| formula | space group | system | functional | remark | result |
|---|---|---|---|---|---|
| Mg6SSe5 | C2/m | (010) surface, 11.5 Å film | HSE06 | - | mean distance to the closest neighbouring atom 2.586 Å; film thickness t from the outermost nuclear positions 9.849 Å; smallest interatomic separation 2.457 Å |
| InSeO₃F (100) surface | P1̄ | 8.2 Å thick | LDA | - | EA 4.86 eV |
| AsS2 | P21 | Pd substituting for S (site 8 of 8), 1 in 16 | PBEsol | - | computed largest spacing between adjacent energy levels near the Fermi level 0.853 eV; computed E_LUMO − E_HOMO 0.853 eV |
| Cd2SeTe | Pmm2 | - | HSE06 | - | computed largest spacing between adjacent energy levels near the Fermi level 1.316 eV; computed E_LUMO − E_HOMO 1.316 eV |
| Y4P3Se | I4/mmm | - | BLYP | - | D(E) averaged from about 0.4 eV below to about 0.4 eV above E_F 0.238 states/eV per atom |
| Be₁₂Au | I4/mmm | lithium substitutional on gold, substituted fraction x = 1/4 | r2SCAN | - | D(E) averaged from about 0.4 eV below to about 0.4 eV above E_F 0.230 states/eV per atom |
| Hf₂Pt₃Pd (110) surface | P4mm | 4.8 Å thick | PET-MAD-S 1.6 (machine-learned potential) | - | γ_surf 1.58 J/m² |
| Ca₃Mg₂In₃ (010) surface | Immm | 4.9 Å thick | HSE12s | - | electron work function 2.60 eV |
| YZnGe | P6₃/mmc | copper substitutional on zinc, substituted fraction x = 1/12 | r²SCAN+D3(BJ)-ATM | - | D(E) averaged from about 0.4 eV below to about 0.4 eV above E_F 0.218 states/eV per atom |
| Ti4CoAl3 | Cm | - | HSE06 | - | computed band gap E_g 0.00 eV |
| Sc₄Pt₃Ga | R3̄m | - | r2SCAN | - | D(E) averaged from about 0.2 eV below to about 0.2 eV above E_F 0.518 states/eV per atom |
| RbLiGeF6 | P312 | (11-20) surface, 7.8 Å film | r²SCAN+D3(BJ) | - | EA 3.19 eV |
| MgRuNiAl (110) surface | F4̄3m | 4.2 Å thick | PBEsol | - | γ_surf 1.79 J/m² |
| Ru₃Pt | P6₃/mmc | - | PBEsol | - | a 5.422 Å; c 4.308 Å |
| Nb₄W₂C₅ | C2 | - | r²SCAN+SOC | - | D(E) averaged from about 0.4 eV below to about 0.4 eV above E_F 0.376 states/eV per atom |
| 2H-MoTe₂ | P6₃/mmc | potassium substitutional on molybdenum, substituted fraction x = 1/8 | MACE-MPA-0 (machine-learned potential) | doubtful: it includes the strain energy of another functional's geometry | substitutional energy 2.93 eV |